Simulation summary

Formula  System  Functional  Remark  out-of-plane IR intensity per cell [km/mol]
α-Al2O3(0001) (hydroxylated, bridging OH: 15.3 nm⁻²)  band of the Al-O stretch of OH bonded to two Al and Ru (one mode per cell) at the reacting site after the step Ru(chd)(CO)3 → Ru(chd)(CO)2* + CO (chd = 1,3-cyclohexadiene), 1.4 nm² cell  r²SCAN+rVV10  not checked against measurements; the product may have lower forms; less sure, as it couples to atoms that were held  0.6